Calculated properties

formula; space group; method; result
Ca2Ni4Ga3Sn; P-4m2; DFT (r2SCAN); "electrons per atom (filled shells, Sn 5s) 1.4; band centre from the Fermi level (filled shells, Sn 5s) -7.82 eV; electrons per atom (filled shells, Sn 5p) 3.0; band centre from the Fermi level (filled shells, Sn 5p) -3.34 eV"
LaAg2Au2; I4/mmm; DFT (r2SCAN); "width of hyperbolic range 0.00 eV; mean interband ε2 from 800 to 2500 nm 38"